{"compound": "half-Heusler RuHfSb (110)", "method": "r2SCAN", "vacuum work function [eV]": 4.06}